Computed values

Si–N bond cleavage in Si(NH2)3-NH2 (silicon nitride cluster model) via acid hydrolysis with aqueous H3O⁺, 4 additional explicit H₂O, etchant at 1 mol L⁻¹, associative reaction path by PBE0-D3(BJ)/SMD//B3LYP-D4 (remark: this method missed its lab check) → Gibbs free energy of association of the separated reactants into the reactant complex at 25 °C -36.1 kJ/mol, ΔG‡(TS1) vs. separated reactants (Si–O formation, 25 °C) -13.0 kJ/mol, G_rel of intermediate 2 (adduct, 25 °C, reference: reactants at infinite separation) -24.7 kJ/mol, relative free energy ΔG of the adduct INT3 at 25 °C with the separated reactants as reference -95.1 kJ/mol, Gibbs free energy of the fourth intermediate (adduct) relative to the separated reactants at 25 °C -96.9 kJ/mol, Gibbs free energy change at 25 °C on going from the separated reactants to transition state 4 (breaking of the Si-N bond) -57.2 kJ/mol
Ge-Si bond breaking by H2O, with assistance from NH3, in the water-solvated Ge(SiH3)2(OH)-SiH3 cluster model of SiGe, 3 additional explicit H₂O, etchant at 1 mol L⁻¹, associative reaction path by r²SCAN-D4/SMD//B3LYP-D4 (remark: this method missed its lab check) → Gibbs free energy of association of the separated reactants into the reactant complex at 25 °C 13.1 kJ/mol, Gibbs energy change from the separated reactants to the first intermediate (adduct) at 25 °C 42.5 kJ/mol, G(INT2) − G(separated reactants) at 25 °C (bond broken, new group on the center) 112.9 kJ/mol, Gibbs energy ΔG of transition state 3 (hydrogen transfer step) with respect to infinitely separated reactants at 25 °C 104.2 kJ/mol, Gibbs free energy change from the separated reactants to the product complex at 25 °C 6.7 kJ/mol
F⁻-mediated splitting of Si(OH)3-OSi(OH)2F (SiO2 model cluster) at its Si–O bond under aqueous conditions, 3 additional explicit H₂O, etchant at 1 mol L⁻¹, associative reaction path by r²SCAN-D4/SMD//B3LYP-D4 (remark: this method missed its lab check) → Gibbs free energy of association of the separated reactants into the reactant complex at 25 °C -19.9 kJ/mol, ΔG‡(TS1) vs. separated reactants (Si–F formation, 25 °C) 22.5 kJ/mol, Gibbs free energy change for forming the intermediate adduct from the separated reactants at 25 °C -0.9 kJ/mol, G(TS2) − G(separated reactants) for the Si–O bond-breaking step at 25 °C 33.4 kJ/mol, Gibbs free energy change from the separated reactants to the product complex at 25 °C 5.8 kJ/mol
water attack that cleaves the Ge–N bond of the oxidized germanium nitride surface model GeF3-NH2 in an aqueous medium, 3 additional explicit water molecules, pure water, associative mechanism by PBE0-D3(BJ)/SMD//B3LYP-D4 (remark: this method missed its lab check) → Gibbs free energy of association of the separated reactants into the reactant complex at 25 °C 22.5 kJ/mol, Gibbs energy change from the separated reactants to the first intermediate (adduct) at 25 °C -19.1 kJ/mol, relative Gibbs energy of TS2 (hydrogen transfer, 25 °C, separated reactants as zero) -19.0 kJ/mol, G_rel of intermediate 2 (adduct, 25 °C, reference: reactants at infinite separation) -27.1 kJ/mol, relative free energy of TS3 (2 H transfers, 25 °C, isolated reactants = 0) -23.9 kJ/mol, relative free energy ΔG of the adduct INT3 at 25 °C with the separated reactants as reference -52.9 kJ/mol
wet chemical oxidation of the Si-Si bond of SiH2(SiH3)-SiH3 (Si cluster model) with aqueous H2O2, 1 explicit waters beyond the reactants, c(etchant) = 1 mol/L, multistep oxidation by PBE0-D3(BJ)/SMD//B3LYP-D4 (remark: this method missed its lab check) → Gibbs free energy of association of the separated reactants into the reactant complex at 25 °C 25.7 kJ/mol, ΔG‡(TS1) vs. separated reactants (Si–O formation, 25 °C) 139.0 kJ/mol, G(intermediate) − G(separated reactants) with the bond still intact at 25 °C 133.5 kJ/mol, ΔG(TS2) vs. separated reactants (Si–O forming, Si–Si and O–O breaking, 25 °C) 134.4 kJ/mol, Gibbs free energy change from the separated reactants to the product complex at 25 °C -441.1 kJ/mol
attack by H2F3⁻(aq) on the SiON model cluster Si(NH2)(OH)2-OSiH3 with rupture of the Si–O bond, 3 additional explicit H₂O, etchant at 1 mol L⁻¹, associative reaction path by LC-ωPBE-D3(BJ)/SMD//B3LYP-D4 (remark: this method missed its lab check) → Gibbs free energy of association of the separated reactants into the reactant complex at 25 °C 3.8 kJ/mol, ΔG‡(TS1) vs. separated reactants (Si–F formation, 25 °C) 29.9 kJ/mol, Gibbs energy change from the separated reactants to the first intermediate (adduct) at 25 °C -36.6 kJ/mol, ΔG(TS2, Si–F formation + H transfer) vs. separated reactants at 25 °C 7.1 kJ/mol, G_rel of intermediate 2 (adduct, 25 °C, reference: reactants at infinite separation) -21.1 kJ/mol, Gibbs energy ΔG of transition state 3 (hydrogen transfer step) with respect to infinitely separated reactants at 25 °C -14.0 kJ/mol
aqueous-phase hydrolysis of the Si-Ge linkage by water in the Si(OH)F2-GeH3 cluster representing SiGe, 3 additional explicit water molecules, pure water, associative mechanism by r²SCAN-D4/SMD//B3LYP-D4 (remark: this method missed its lab check) → Gibbs free energy of association of the separated reactants into the reactant complex at 25 °C 7.8 kJ/mol, G(TS1) − ΣG(isolated reactants) at 25 °C (Si–O bond formation and 2 H transfers) 36.1 kJ/mol, Gibbs energy change from the separated reactants to the first intermediate (adduct) at 25 °C 20.6 kJ/mol, G(TS2) − G(separated reactants) for the Si–Ge bond-breaking step at 25 °C 58.0 kJ/mol, G(INT2) − G(separated reactants) at 25 °C (bond broken, new group on the center) 35.9 kJ/mol, Gibbs free energy change from the separated reactants to the product complex at 25 °C -92.8 kJ/mol
the aqueous cleavage of the B-O bond of [B(OH)F2-OSiH3]⁻ (a cluster model of borosilicate glass) by HF with H3O⁺, 3 further explicit waters, etchant at 1 mol/L, its parts already together, dissociative path by ωB97M-V/SMD//B3LYP-D4 (remark: this method missed its lab check) → Gibbs free energy of association of the separated reactants into the reactant complex at 25 °C -12.5 kJ/mol, Gibbs free energy change from the separated reactants to the product complex at 25 °C -26.2 kJ/mol
cleavage by aqueous H3PO4 of the Ti–N bond in a TiF3-NHTi(OH)3 cluster modeling the oxidized surface of titanium nitride, 3 additional explicit waters, etchant concentration 1 mol/L, via initial coordination of the entering group to the metal by ωB97M-V/SMD//B3LYP-D4 (remark: this method missed its lab check; includes the metal's uptake of water; the metal may hold too few waters; forms with a further bridge, which can be much lower, were left out) → Gibbs free energy of association of the separated reactants into the reactant complex at 25 °C -77.7 kJ/mol, ΔG‡(TS1) vs. separated reactants (Ti–O formation, 25 °C) -58.3 kJ/mol, Gibbs free energy of the intermediate (bond intact, new non-water ligand on the metal) relative to the separated reactants at 25 °C -111.6 kJ/mol, Gibbs free energy change from the separated reactants to the product complex at 25 °C -164.3 kJ/mol
aqueous-phase scission of the germanium–silicon bond in Ge(SiH3)(OH)2-SiH3 (a molecular model for SiGe) by the OH⁻ ion, 2 additional explicit H₂O, etchant at 1 mol L⁻¹, associative reaction path by r²SCAN-D4/SMD//B3LYP-D4 (remark: this method missed its lab check) → Gibbs free energy of association of the separated reactants into the reactant complex at 25 °C -2.1 kJ/mol, G_rel of the Ge–O bond-forming, H-transfer transition state TS1 (25 °C, zero at separated reactants) 8.9 kJ/mol, Gibbs energy change from the separated reactants to the first intermediate (adduct) at 25 °C 12.3 kJ/mol, G(TS2) − G(separated reactants) for the Ge–Si bond-breaking step at 25 °C 58.3 kJ/mol, G(INT2) − G(separated reactants) at 25 °C (bond broken, new group on the center) 51.1 kJ/mol, Gibbs energy ΔG of transition state 3 (hydrogen transfer step) with respect to infinitely separated reactants at 25 °C 50.7 kJ/mol
the aqueous cleavage of the Si-Sb bond of SiF3-SbH2 (a cluster model of antimony-doped silicon) by HF, 3 further explicit waters, etchant at 1 mol/L, associative path by ωB97M-V/SMD//B3LYP-D4 (remark: this method missed its lab check) → Gibbs free energy of association of the separated reactants into the reactant complex at 25 °C 32.2 kJ/mol, G_rel of the Si–F bond-forming, H-transfer transition state TS1 (25 °C, zero at separated reactants) 35.4 kJ/mol, Gibbs energy change from the separated reactants to the first intermediate (adduct) at 25 °C 10.3 kJ/mol, Gibbs energy of the Si–O bond-forming transition state (TS2) at 25 °C measured from the reactants at infinite separation 48.9 kJ/mol, G_rel of intermediate 2 (adduct, 25 °C, reference: reactants at infinite separation) 39.2 kJ/mol, G(TS3) − G(separated reactants) at 25 °C for Si–Sb bond breaking with 2 H transfers 63.4 kJ/mol
the aqueous cleavage of the In-O bond of In(OH)2(H2O)-OZn(OH)(H2O)2 (a cluster model of an oxide of In, Ga, Zn or Sn, such as IGZO or ITO) by H2O2 (keeping its O-O bond), 3 further explicit waters, etchant at 1 mol/L, a path on which the metal first binds the new group by ωB97M-V/C-PCM//B3LYP-D4 (remark: this method missed its lab check; includes the metal's uptake of water; the metal may hold too few waters; forms with a further bridge, which can be much lower, were left out) → Gibbs free energy of association of the separated reactants into the reactant complex at 25 °C -22.7 kJ/mol, ΔG‡(TS1) vs. separated reactants (In–O formation, 25 °C) -17.2 kJ/mol, ΔG of the first intermediate (bond unbroken, new non-aqua ligand on the metal) vs. separated reactants at 25 °C -26.3 kJ/mol, ΔG(IM2) relative to isolated reactants (bond unbroken, new metal-bound group other than H₂O, T = 25 °C) -25.4 kJ/mol, ΔG(TS3, In–O cleavage) vs. separated reactants at 25 °C 1.4 kJ/mol, Gibbs free energy change from the separated reactants to the product complex at 25 °C -14.5 kJ/mol
oxidation of the Si-Si bond in the silicon cluster model SiH(OH)2-SiH3 by aqueous H2O2/NH3, extra explicit H2O: 3, etchant: 1 M and preassociated, oxidation: multistep by r²SCAN-D4/SMD//B3LYP-D4 (remark: this method missed its lab check) → Gibbs free energy of association of the separated reactants into the reactant complex at 25 °C 6.6 kJ/mol, ΔG‡(TS1) vs. separated reactants (Si–O formation, 25 °C) 34.6 kJ/mol, Gibbs free energy change for forming the intermediate adduct from the separated reactants at 25 °C 20.8 kJ/mol, Gibbs free energy of TS2 (Si–O bond formation, Si–Si and O–O bond cleavage, 2 H transfers) relative to the separated reactants at 25 °C 8.7 kJ/mol, Gibbs free energy change from the separated reactants to the product complex at 25 °C -534.6 kJ/mol
the aqueous cleavage of the Si-Si bond of SiH2-Si on an edge of a ten-atom cage cut from silicon and capped with H, as on a (100) face (a cluster model of silicon) by HF, 3 further explicit waters, etchant at 1 mol/L, associative path by ωB97M-V/SMD//B3LYP-D4 (remark: this method missed its lab check) → Gibbs free energy of association of the separated reactants into the reactant complex at 25 °C 26.7 kJ/mol, Gibbs energy change from the separated reactants to the first intermediate (adduct) at 25 °C 77.5 kJ/mol, G(INT2) − G(separated reactants) at 25 °C (bond broken, new group on the center) 92.6 kJ/mol, Gibbs free energy change from the separated reactants to the product complex at 25 °C -29.7 kJ/mol
F⁻-induced Si–Si bond scission in the silicon model cluster SiH(SiH3)2–SiH3 in water, no added explicit water, 1 mol L⁻¹ etchant, associative reaction path by PBE0-D3(BJ)/SMD//B3LYP-D4 (remark: this method missed its lab check; with so few waters the separated reactants lie too high, so the etchant seems too reactive) → Gibbs free energy of association of the separated reactants into the reactant complex at 25 °C 6.8 kJ/mol, ΔG‡(TS1) vs. separated reactants (Si–F formation, 25 °C) 8.0 kJ/mol, Gibbs free energy change for forming the intermediate adduct from the separated reactants at 25 °C -21.3 kJ/mol, Gibbs free energy change from the separated reactants to the product complex at 25 °C 35.0 kJ/mol
cleavage of the In–O bond by HCl in water for the In(OH)2(H2O)-OIn(OH)2(H2O) cluster model of In2O3, 3 extra explicit H2O, [preassociated etchant] = 1 M, via initial coordination of the entering group to the metal by PBE0-D3(BJ)/SMD//B3LYP-D4 (remark: this method missed its lab check; includes the metal's uptake of water; the metal may hold too few waters; forms with a further bridge, which can be much lower, were left out) → Gibbs free energy of association of the separated reactants into the reactant complex at 25 °C -91.1 kJ/mol, Gibbs free energy of the intermediate (bond intact, new non-water ligand on the metal) relative to the separated reactants at 25 °C -106.2 kJ/mol, G(TS2) − G(separated reactants) for the In–O bond-breaking step at 25 °C -80.0 kJ/mol
germanium-silicon bond oxidation by an aqueous etchant of H2O2 plus HF in the GeH(SiH3)(OH)-SiH3 cluster used to model SiGe, extra explicit H2O: 3, etchant: 1 M and preassociated, oxidation: multistep by ωB97M-V/C-PCM//B3LYP-D4 (remark: this method missed its lab check) → Gibbs free energy of association of the separated reactants into the reactant complex at 25 °C 26.2 kJ/mol, G(TS1) − ΣG(isolated reactants) at 25 °C (Si–F bond formation and 2 H transfers) 69.0 kJ/mol, G(intermediate) − G(separated reactants) with the bond still intact at 25 °C 20.5 kJ/mol, Gibbs energy of the second transition state relative to the separated reactants (Ge-O forms, Si-O forms, Ge-Si breaks, O-O breaks and 2 H transfers, 25 °C) 71.3 kJ/mol, Gibbs free energy change from the separated reactants to the product complex at 25 °C -440.4 kJ/mol
rupture of the Zr–O linkage of ZrF3–OSi(OH)3 (a molecular model of zirconium silicate) on reaction with HF in water, 3 additional explicit waters, etchant concentration 1 mol/L, via initial coordination of the entering group to the metal by r²SCAN-D4/SMD//B3LYP-D4 (remark: this method missed its lab check; includes the metal's uptake of water; the metal may hold too few waters; forms with a further bridge, which can be much lower, were left out) → Gibbs free energy of association of the separated reactants into the reactant complex at 25 °C -68.8 kJ/mol, G_rel of the Zr–F bond-forming, H-transfer transition state TS1 (25 °C, zero at separated reactants) -32.9 kJ/mol, ΔG of the first intermediate (bond unbroken, new non-aqua ligand on the metal) vs. separated reactants at 25 °C -78.1 kJ/mol, relative Gibbs energy of TS2 (hydrogen transfer, 25 °C, separated reactants as zero) -80.4 kJ/mol, ΔG(IM2) relative to isolated reactants (bond unbroken, new metal-bound group other than H₂O, T = 25 °C) -78.4 kJ/mol, ΔG(TS3, Zr–O cleavage) vs. separated reactants at 25 °C -57.4 kJ/mol
the aqueous cleavage of the Si-N bond of Si(NHSiH3)2F-NHSiH3 (a cluster model of silicon nitride) by acetic acid, 3 further explicit waters, etchant at 1 mol/L, associative path by r²SCAN-D4/SMD//B3LYP-D4 (remark: this method missed its lab check) → Gibbs free energy of association of the separated reactants into the reactant complex at 25 °C 24.1 kJ/mol, ΔG‡(TS1) vs. separated reactants (Si–O formation, 25 °C) 50.8 kJ/mol, Gibbs free energy change for forming the intermediate adduct from the separated reactants at 25 °C 24.4 kJ/mol, G(TS2) − G(separated reactants) for the Si–N bond-breaking step at 25 °C 42.9 kJ/mol, Gibbs free energy change from the separated reactants to the product complex at 25 °C -13.1 kJ/mol
NH2O⁻-induced Si–H bond rupture in Si(SiH3)F2-H (a molecular model of silicon) in aqueous media, 3 additional explicit H₂O, etchant at 1 mol L⁻¹, associative reaction path by ωB97M-V/SMD//B3LYP-D4 (remark: this method missed its lab check) → Gibbs free energy of association of the separated reactants into the reactant complex at 25 °C 23.4 kJ/mol, Gibbs energy change from the separated reactants to the first intermediate (adduct) at 25 °C -63.7 kJ/mol, ΔG(TS2, Si–O formation + H transfer) vs. separated reactants at 25 °C -16.1 kJ/mol, G_rel of intermediate 2 (adduct, 25 °C, reference: reactants at infinite separation) -38.6 kJ/mol, G(TS3) − G(separated reactants), Si–H breaks, H transfers, 25 °C -10.5 kJ/mol, Gibbs free energy change from the separated reactants to the product complex at 25 °C -145.2 kJ/mol
the aqueous oxidation of the Si-P bond of SiH2(OH)-PH2 (a cluster model of phosphorus-doped silicon) by H2O2 with F⁻, 3 further explicit waters, etchant at 1 mol/L, its parts already together, multistep oxidation by ωB97M-V/C-PCM//B3LYP-D4 (remark: this method missed its lab check) → Gibbs free energy of association of the separated reactants into the reactant complex at 25 °C 13.6 kJ/mol, G_rel of the Si–O bond-forming, H-transfer transition state TS1 (25 °C, zero at separated reactants) 48.0 kJ/mol, Gibbs free energy change for forming the intermediate adduct from the separated reactants at 25 °C 43.8 kJ/mol, relative Gibbs energy of transition state 2 (separated reactants = 0), P–O formation with Si–P and O–O cleavage and 2 H transfers, 25 °C 75.3 kJ/mol, Gibbs free energy change from the separated reactants to the product complex at 25 °C -402.1 kJ/mol
the aqueous cleavage of the Si-C bond of SiF3-CH2SiH3 (a cluster model of SiC or SiCO) by water (helped by ethylenediamine), 3 further explicit waters, etchant at 1 mol/L, associative path by ωB97M-V/C-PCM//B3LYP-D4 (remark: this method missed its lab check) → Gibbs free energy of association of the separated reactants into the reactant complex at 25 °C 33.9 kJ/mol, G_rel of the Si–O bond-forming, H-transfer transition state TS1 (25 °C, zero at separated reactants) 32.7 kJ/mol, Gibbs energy change from the separated reactants to the first intermediate (adduct) at 25 °C -28.5 kJ/mol, ΔG(TS2, Si–O formation + H transfer) vs. separated reactants at 25 °C 15.9 kJ/mol, G_rel of intermediate 2 (adduct, 25 °C, reference: reactants at infinite separation) 7.8 kJ/mol, TS3 Gibbs energy relative to the separated reactants at 25 °C (Si-C breaks, H transfers) 109.5 kJ/mol
wet chemical oxidation of the Si-Si bond of Si(SiH3)(OH)2-SiH3 (Si cluster model) with aqueous H2O2, 1 explicit waters beyond the reactants, c(etchant) = 1 mol/L, multistep oxidation by DLPNO-CCSD(T)/CBS//B3LYP-D4 plus ωB97M-V/SMD solvation (remark: this method missed its lab check) → Gibbs free energy of association of the separated reactants into the reactant complex at 25 °C 22.2 kJ/mol, G(TS1) − ΣG(isolated reactants) at 25 °C (Si–O bond formation and 2 H transfers) 115.2 kJ/mol, Gibbs free energy change for forming the intermediate adduct from the separated reactants at 25 °C 75.3 kJ/mol, Gibbs free energy change from the separate reactants to transition state 2 (Si–O bond formation, Si–Si and O–O bond rupture, H transfer) at 25 °C 80.8 kJ/mol, Gibbs free energy change from the separated reactants to the product complex at 25 °C -542.0 kJ/mol
the aqueous cleavage of the B-O bond of B(OH)2-OSi(OH)3 (a cluster model of borosilicate glass) by water, 1 further explicit water, in pure water, associative path by r²SCAN-D4/SMD//B3LYP-D4 (remark: this method missed its lab check) → Gibbs free energy of association of the separated reactants into the reactant complex at 25 °C 6.6 kJ/mol, ΔG‡(TS1) vs. separated reactants (B–O formation, 25 °C) 37.2 kJ/mol, Gibbs free energy change for forming the intermediate adduct from the separated reactants at 25 °C 34.0 kJ/mol, Gibbs free energy ΔG at 25 °C of the second transition state, involving cleavage of the B–O bond and 2 hydrogen transfers, referenced to infinitely separated reactants 70.7 kJ/mol, Gibbs free energy change from the separated reactants to the product complex at 25 °C 10.3 kJ/mol
Si(OH)2-Si + NH2O⁻ reaction in water (Si–Si cleavage, (100)-like edge of the H-capped Si10 cage), 3 additional explicit H₂O, etchant at 1 mol L⁻¹, associative reaction path by ωB97M-V/C-PCM//B3LYP-D4 (remark: this method missed its lab check) → Gibbs free energy of association of the separated reactants into the reactant complex at 25 °C -38.2 kJ/mol, ΔG‡(TS1) vs. separated reactants (Si–O formation, 25 °C) 4.6 kJ/mol, Gibbs energy change from the separated reactants to the first intermediate (adduct) at 25 °C -20.8 kJ/mol, G(INT2) − G(separated reactants) at 25 °C (bond broken, new group on the center) -49.6 kJ/mol, Gibbs energy ΔG of transition state 3 (hydrogen transfer step) with respect to infinitely separated reactants at 25 °C -25.2 kJ/mol, Gibbs free energy change from the separated reactants to the product complex at 25 °C -103.4 kJ/mol
the aqueous cleavage of the Si-O bond of Si(OSiH3)(CH3)2-OSiH3 (a cluster model of a low-k organosilicate) by OH⁻ with N(CH3)4⁺, 3 further explicit waters, etchant at 1 mol/L, its parts already together, associative path by r²SCAN-D4/SMD//B3LYP-D4 (remark: this method missed its lab check) → Gibbs free energy of association of the separated reactants into the reactant complex at 25 °C 27.7 kJ/mol, ΔG‡(TS1) vs. separated reactants (Si–O formation, 25 °C) 60.2 kJ/mol, Gibbs free energy change for forming the intermediate adduct from the separated reactants at 25 °C 39.1 kJ/mol, G(TS2) − G(separated reactants) for the Si–O bond-breaking step at 25 °C 50.5 kJ/mol, Gibbs free energy change from the separated reactants to the product complex at 25 °C -8.6 kJ/mol
reaction of F⁻(aq) with the low-k SiOCH model cluster Si(CH3)(OH)2-OSiH3 that breaks the Si–O bond, A-type (associative) path, +1 explicit H2O, 1 M etchant by DLPNO-CCSD(T)/CBS//B3LYP-D4 plus ωB97M-V/SMD solvation (remark: this method missed its lab check; with so few waters the separated reactants lie too high, so the etchant seems too reactive) → Gibbs free energy of association of the separated reactants into the reactant complex at 25 °C -15.0 kJ/mol, ΔG‡(TS1) vs. separated reactants (Si–F formation, 25 °C) 12.3 kJ/mol, Gibbs free energy change for forming the intermediate adduct from the separated reactants at 25 °C 0.1 kJ/mol, G(TS2) − G(separated reactants) for the Si–O bond-breaking step at 25 °C 21.7 kJ/mol, Gibbs free energy change from the separated reactants to the product complex at 25 °C -3.2 kJ/mol
aqueous-phase scission of the zirconium–oxygen bond in Zr(OH)3-OZr(OH)3 (a molecular model for ZrO2) by the H2PO4⁻ ion, 3 additional explicit waters, etchant concentration 1 mol/L, via initial coordination of the entering group to the metal by LC-ωPBE-D3(BJ)/SMD//B3LYP-D4 (remark: this method missed its lab check; includes the metal's uptake of water; the metal may hold too few waters; forms with a further bridge, which can be much lower, were left out) → Gibbs free energy of association of the separated reactants into the reactant complex at 25 °C -76.2 kJ/mol, G_rel of the Zr–O bond-forming, H-transfer transition state TS1 (25 °C, zero at separated reactants) -71.5 kJ/mol, ΔG(IM2) relative to isolated reactants (bond unbroken, new metal-bound group other than H₂O, T = 25 °C) -88.4 kJ/mol, ΔG(TS3, Zr–O cleavage) vs. separated reactants at 25 °C -70.5 kJ/mol, Gibbs free energy change from the separated reactants to the product complex at 25 °C -101.9 kJ/mol
aqueous oxidation of the Si-As bond of SiF3-AsH2 (a cluster model of arsenic-doped silicon) by HO2⁻, extra explicit H2O: 3, etchant: 1 mol/L, reaction type: multistep oxidation by r²SCAN-D4/SMD//B3LYP-D4 (remark: this method missed its lab check) → Gibbs free energy of association of the separated reactants into the reactant complex at 25 °C 23.7 kJ/mol, Gibbs free energy change for forming the intermediate adduct from the separated reactants at 25 °C -54.4 kJ/mol, ΔG(TS2) vs. separated reactants (As–O forming, Si–As and O–O breaking, H transfer, 25 °C) -56.1 kJ/mol, Gibbs free energy change from the separated reactants to the product complex at 25 °C -440.0 kJ/mol
Si–C bond cleavage in the low-k organosilicate cluster model Si(OSiH3)(OH)2–CH3 by F⁻ with NH4⁺ in aqueous solution, associative reaction path, 1 M etchant as a preformed complex, 3 added explicit waters by r²SCAN-D4/SMD//B3LYP-D4 (remark: this method missed its lab check) → Gibbs free energy of association of the separated reactants into the reactant complex at 25 °C 11.5 kJ/mol, ΔG‡(TS1) vs. separated reactants (Si–F formation, 25 °C) 52.1 kJ/mol, Gibbs free energy change for forming the intermediate adduct from the separated reactants at 25 °C 37.9 kJ/mol, ΔG‡(TS2) with respect to the separated reactants for Si–C scission with H transfer at 25 °C 151.0 kJ/mol, Gibbs free energy change from the separated reactants to the product complex at 25 °C -76.5 kJ/mol
F⁻-mediated splitting of Ti(OH)F2-OTi(OH)3 (TiO2 model cluster) at its Ti–O bond under aqueous conditions, 3 additional explicit waters, etchant concentration 1 mol/L, via initial coordination of the entering group to the metal by PBE0-D3(BJ)/SMD//B3LYP-D4 (remark: this method missed its lab check; includes the metal's uptake of water; the metal may hold too few waters; forms with a further bridge, which can be much lower, were left out) → Gibbs free energy of association of the separated reactants into the reactant complex at 25 °C -16.2 kJ/mol, G_rel of the Ti–F bond-forming, H-transfer transition state TS1 (25 °C, zero at separated reactants) 12.9 kJ/mol, ΔG of the first intermediate (bond unbroken, new non-aqua ligand on the metal) vs. separated reactants at 25 °C -35.1 kJ/mol, relative Gibbs energy of TS2 (hydrogen transfer, 25 °C, separated reactants as zero) -5.4 kJ/mol, ΔG(IM2) relative to isolated reactants (bond unbroken, new metal-bound group other than H₂O, T = 25 °C) -21.7 kJ/mol, Gibbs free energy change from the separated reactants to the product complex at 25 °C -4.9 kJ/mol
aqueous F⁻-assisted H2O2 oxidation of the Si-Si bond of Si(SiH3)2F-SiH3, a cluster model for silicon, extra explicit H2O: 3, etchant: 1 M and preassociated, oxidation: multistep by ωB97M-V/C-PCM//B3LYP-D4 (remark: this method missed its lab check) → Gibbs free energy of association of the separated reactants into the reactant complex at 25 °C 4.7 kJ/mol, G_rel of the Si–O bond-forming, H-transfer transition state TS1 (25 °C, zero at separated reactants) 20.0 kJ/mol, Gibbs free energy change for forming the intermediate adduct from the separated reactants at 25 °C 16.4 kJ/mol, Gibbs free energy of TS2 (Si–O bond formation, Si–Si and O–O bond cleavage, 2 H transfers) relative to the separated reactants at 25 °C 49.0 kJ/mol, Gibbs free energy change from the separated reactants to the product complex at 25 °C -528.5 kJ/mol